Simulation summary

[HSE] Sc₂PdCu in Fm-3m, neutral missing Cu atom, 32-atom supercell, elemental reference states (remark: doubtful: it includes the strain energy of another functional's geometry): E_form = 0.99 eV
[HISS] SrTa2O6 in P-31m, (11-20) surface, 7.9 Å film (remark: doubtful: it includes the strain energy of another functional's geometry): γ_surf = 1.08 J/m^2